With r2SCAN, we obtain for an In atom (with a share of the trapped electrons; neighbours O at 2.12, 2.23 and 2.30 Å; nearest metal In at 2.99 Å; 3.58 Å from the defect) at an O vacancy holding one H (charge -1; as H on metal; the missing O was bonded to 1 In, 1 Ga and 2 Zn; nearest metals Ga at 1.7 Å, Zn at 2.1 Å, In at 2.5 Å, Zn at 2.9 Å and Zn at 3.5 Å) in a-InGaZnO (In:Ga:Zn = 4:2:3) (remark: a learned potential made the glass; it may ionize in a larger cell; metals trap two of the electrons, and in HSE06 such forms are almost never as stable as charge +1) a defect-induced increase in the s-electron population of the atom's sphere of 0.23.
With r2SCAN, we obtain for an In atom (with a share of the trapped electrons; neighbours O at 2.14, 2.19 and 2.25 Å; nearest metal In at 2.97 Å; 1.51 Å from the defect) at an O vacancy (charge 0; the missing O was bonded to 3 In and 1 Ga; nearest metals In at 1.5 Å, In at 2.1 Å, Ga at 2.5 Å, In at 2.8 Å and Ga at 3.5 Å) in amorphous InGaZnO₄ (remark: a learned potential made the glass) a defect-induced increase in the s-electron population of the atom's sphere of 0.26.
With r2SCAN, we obtain for a Ga atom (with a share of the trapped electrons; neighbours O at 1.88, 1.90 and 1.93 Å; nearest metal In at 2.69 Å; 1.7 Å from the defect) at an O vacancy holding one H (charge -1; as H on metal; the missing O was bonded to 1 In and 2 Ga; nearest metals Ga at 1.7 Å, Ga at 1.9 Å, In at 2.0 Å, In at 3.2 Å and Ga at 3.2 Å) in amorphous In-Ga oxide (In:Ga = 3:1) (remark: a learned potential made the glass; it may ionize in a larger cell; metals trap two of the electrons, and in HSE06 such forms are almost never as stable as charge +1) a defect-induced increase in the s-electron population of the atom's sphere of 0.13.
Calculations on a Zn atom (with a share of the trapped electrons; neighbours O at 1.94, 1.94 and 2.37 Å; nearest metal Ga at 2.36 Å; 1.82 Å from the defect) at an O vacancy holding one H (charge -1; as H on metal; the missing O was bonded to 2 Ga and 2 Zn; nearest metals Ga at 1.3 Å, Zn at 1.8 Å, Zn at 2.0 Å, Zn at 3.1 Å and Ga at 3.6 Å) in a-InGaZnO (In:Ga:Zn = 1:3:6) with r2SCAN (remark: a learned potential made the glass; metals trap two of the electrons, and in HSE06 such forms are almost never as stable as charge +1; includes a lasting rearrangement of the glass) yield a defect-induced increase in the s-electron population of the atom's sphere of 0.08.
With r2SCAN, we obtain for a Ga atom (with a share of the trapped electrons; neighbours O at 1.87, 1.88 and 1.95 Å; nearest metal Zn at 2.72 Å; 1.56 Å from the defect) at an O vacancy (charge 0; the missing O was bonded to 1 Ga and 2 Zn; nearest metals Ga at 1.6 Å, Zn at 1.7 Å, Zn at 1.8 Å, In at 3.0 Å and Ga at 3.4 Å) in a-InGaZnO (In:Ga:Zn = 5:1:3) (remark: a learned potential made the glass) a defect-induced increase in the s-electron population of the atom's sphere of 0.06.
With r2SCAN, we obtain for an In atom (with a share of the trapped electrons; neighbours O at 2.15, 2.20 and 2.36 Å; nearest metal Ga at 2.71 Å; 1.49 Å from the defect) at an O vacancy (charge 0; the missing O was bonded to 1 In and 2 Ga; nearest metals In at 1.5 Å, Ga at 1.7 Å, Ga at 2.8 Å, Zn at 3.2 Å and Zn at 3.3 Å) in a-InGaZnO (In:Ga:Zn = 2:1:1) (remark: a learned potential made the glass) a defect-induced increase in the s-electron population of the atom's sphere of 0.18.
Calculations on an In atom (with a share of the trapped electrons; neighbours O at 2.14, 2.17, 2.20 and 2.34 Å; nearest metal Ga at 2.73 Å; 1.45 Å from the defect) at an O vacancy (charge 0; the missing O was bonded to 2 In, 1 Ga and 1 Zn; nearest metals In at 1.4 Å, Ga at 1.7 Å, Zn at 2.5 Å, In at 2.5 Å and In at 3.7 Å) in a-InGaZnO (In:Ga:Zn = 3:1:1) with r2SCAN (remark: a learned potential made the glass) yield a defect-induced increase in the s-electron population of the atom's sphere of 0.14.
With r2SCAN, we obtain for an In atom (with a share of the trapped electrons; neighbours O at 2.13, 2.14 and 2.25 Å; nearest metal In at 2.82 Å; 4.56 Å from the defect) at interstitial H (charge -1; as a hydroxyl; nearest metals Zn at 2.4 Å, Ga at 2.5 Å, In at 2.7 Å, In at 2.7 Å and In at 2.7 Å) in a-InGaZnO (In:Ga:Zn = 2:1:3) (remark: a learned potential made the glass; metals trap two of the electrons, and in HSE06 such forms are almost never as stable as charge +1; includes a lasting rearrangement of the glass) a defect-induced increase in the s-electron population of the atom's sphere of 0.13.
With r2SCAN, we obtain for a Zn atom (with a share of the trapped electrons; neighbours O at 1.96 and 2.07 Å; nearest metal Zn at 2.41 Å; 3.46 Å from the defect) at interstitial H (charge -1; as a hydroxyl; nearest metals Zn at 2.5 Å, Zn at 2.5 Å, Zn at 2.6 Å, Zn at 2.6 Å and Zn at 3.1 Å) in gallium zinc oxide (amorphous, 1 Ga per 5 Zn) (remark: a learned potential made the glass; metals trap two of the electrons, and in HSE06 such forms are almost never as stable as charge +1; includes a lasting rearrangement of the glass) a defect-induced increase in the s-electron population of the atom's sphere of 0.17.
Calculations on an In atom (with a share of the trapped electrons; neighbours O at 2.08, 2.13, 2.19, 2.29 and 2.42 Å; nearest metal In at 3.03 Å; 2.13 Å from the defect) at an O vacancy (charge 0; the missing O was bonded to 4 In; nearest metals In at 1.9 Å, In at 2.1 Å, In at 2.2 Å, In at 2.6 Å and In at 3.6 Å) in indium gallium oxide (amorphous, 2 In per 1 Ga) with r2SCAN (remark: a learned potential made the glass; it may ionize in a larger cell) yield a defect-induced increase in the s-electron population of the atom's sphere of 0.06.
Calculations on an In atom (with a share of the trapped electrons; neighbours O at 2.15, 2.19, 2.32, 2.44 and 2.61 Å; nearest metal In at 2.83 Å; 2.63 Å from the defect) at interstitial H (charge -1; as a hydroxyl; nearest metals Ga at 2.3 Å, In at 2.4 Å, In at 2.6 Å, Zn at 2.7 Å and In at 2.9 Å) in a-InGaZnO (In:Ga:Zn = 2:1:2) with r2SCAN (remark: a learned potential made the glass; metals trap two of the electrons, and in HSE06 such forms are almost never as stable as charge +1) yield a defect-induced increase in the s-electron population of the atom's sphere of 0.14.
Calculations on an In atom (with a share of the trapped electrons; neighbours O at 2.07, 2.15, 2.41 and 2.58 Å; nearest metal Ga at 2.64 Å; 1.35 Å from the defect) at an O vacancy (charge 0; the missing O was bonded to 3 In and 1 Ga; nearest metals In at 1.3 Å, Ga at 2.0 Å, In at 2.4 Å, In at 2.5 Å and Zn at 3.1 Å) in a-InGaZnO (In:Ga:Zn = 1:2:1) with r2SCAN (remark: a learned potential made the glass) yield a defect-induced increase in the s-electron population of the atom's sphere of 0.18.
Calculations on an In atom (with a share of the trapped electrons; neighbours O at 2.10, 2.17, 2.24, 2.37 and 2.49 Å; nearest metal In at 3.07 Å; 1.82 Å from the defect) at an O vacancy holding one H (charge -1; as H on metal; the missing O was bonded to 2 In and 1 Zn; nearest metals In at 1.6 Å, In at 1.8 Å, Zn at 2.3 Å, In at 3.2 Å and In at 3.3 Å) in indium zinc oxide (amorphous, 1 In per 1 Zn) with r2SCAN (remark: a learned potential made the glass; the structure isn't a minimum in HSE06; it may ionize in a larger cell; metals trap two of the electrons, and in HSE06 such forms are almost never as stable as charge +1) yield a defect-induced increase in the s-electron population of the atom's sphere of 0.06.
Calculations on a Zn atom (with a share of the trapped electrons; neighbours O at 1.95, 2.05 and 2.16 Å; nearest metal Ga at 2.39 Å; 3.61 Å from the defect) at an O vacancy holding one H (charge -1; as H on metal; the missing O was bonded to 1 Ga and 2 Zn; nearest metals Zn at 1.6 Å, Zn at 1.9 Å, Ga at 2.0 Å, Zn at 2.9 Å and Ga at 3.3 Å) in a-InGaZnO (In:Ga:Zn = 1:1:2) with r2SCAN (remark: a learned potential made the glass; it may ionize in a larger cell; metals trap two of the electrons, and in HSE06 such forms are almost never as stable as charge +1) yield a defect-induced increase in the s-electron population of the atom's sphere of 0.07.
Calculations on a Ga atom (with a share of the trapped electrons; neighbours O at 1.90, 1.95 and 1.95 Å; nearest metal Ga at 2.50 Å; 1.09 Å from the defect) at an O vacancy holding one H (charge -1; as H on metal; the missing O was bonded to 2 Ga and 2 Zn; nearest metals Ga at 1.1 Å, Ga at 1.7 Å, Zn at 2.5 Å, Ga at 3.2 Å and Zn at 3.4 Å) in gallium zinc oxide (amorphous, 2 Ga per 1 Zn) with r2SCAN (remark: a learned potential made the glass; metals trap two of the electrons, and in HSE06 such forms are almost never as stable as charge +1; includes a lasting rearrangement of the glass) yield a defect-induced increase in the s-electron population of the atom's sphere of 0.16.
With r2SCAN, we obtain for an In atom (with a share of the trapped electrons; neighbours O at 2.09, 2.13, 2.19 and 2.26 Å; nearest metal Ga at 3.01 Å; 1.82 Å from the defect) at an O vacancy (charge 0; the missing O was bonded to 3 In and 1 Ga; nearest metals Ga at 1.8 Å, In at 1.8 Å, In at 2.2 Å, In at 2.5 Å and Ga at 3.3 Å) in amorphous In-Ga oxide (In:Ga = 1:1) (remark: a learned potential made the glass) a defect-induced increase in the s-electron population of the atom's sphere of 0.09.
Calculations on an In atom (with a share of the trapped electrons; neighbours O at 2.11, 2.11, 2.14 and 2.33 Å; nearest metal In at 3.01 Å; 2.08 Å from the defect) at an O vacancy (charge 0; the missing O was bonded to 4 In; nearest metals In at 1.9 Å, In at 2.1 Å, In at 2.3 Å, In at 2.3 Å and In at 3.4 Å) in amorphous In-Ga-Zn oxide (In:Ga:Zn = 10:1:1) with r2SCAN (remark: a learned potential made the glass) yield a defect-induced increase in the s-electron population of the atom's sphere of 0.06.
Calculations on a Zn atom (with a share of the trapped electrons; neighbours O at 1.98, 1.99 and 2.02 Å; nearest metal Ga at 2.36 Å; 4.23 Å from the defect) at an O vacancy holding one H (charge -1; as H on metal; the missing O was bonded to 2 In, 1 Ga and 1 Zn; nearest metals Ga at 1.8 Å, In at 1.9 Å, Zn at 2.6 Å, In at 3.0 Å and Ga at 3.6 Å) in a-InGaZnO (In:Ga:Zn = 1:3:2) with r2SCAN (remark: a learned potential made the glass; it may ionize in a larger cell; metals trap two of the electrons, and in HSE06 such forms are almost never as stable as charge +1) yield a defect-induced increase in the s-electron population of the atom's sphere of 0.09.
With r2SCAN, we obtain for an In atom (with a share of the trapped electrons; neighbours O at 2.10, 2.11, 2.11, 2.15 and 2.53 Å; nearest metal In at 2.88 Å; 6.21 Å from the defect) at interstitial H (charge -1; as a hydroxyl; nearest metals Zn at 2.2 Å, In at 2.4 Å, In at 2.6 Å, Ga at 2.7 Å and Zn at 3.2 Å) in a-InGaZnO (In:Ga:Zn = 4:1:1) (remark: a learned potential made the glass; the structure isn't a minimum in HSE06; metals trap two of the electrons, and in HSE06 such forms are almost never as stable as charge +1; includes a lasting rearrangement of the glass) a defect-induced increase in the s-electron population of the atom's sphere of 0.05.
Calculations on an In atom (with a share of the trapped electrons; neighbours O at 2.07, 2.11 and 2.14 Å; H at 2.40 Å; nearest metal In at 2.79 Å; 2.09 Å from the defect) at an O vacancy holding one H (charge -1; as H on metal; the missing O was bonded to 2 In and 2 Zn; nearest metals Zn at 2.0 Å, Zn at 2.1 Å, In at 2.1 Å, In at 2.3 Å and In at 3.7 Å) in a-InGaZnO (In:Ga:Zn = 5:1:6) with r2SCAN (remark: a learned potential made the glass; metals trap two of the electrons, and in HSE06 such forms are almost never as stable as charge +1; includes a lasting rearrangement of the glass) yield a defect-induced increase in the s-electron population of the atom's sphere of 0.11.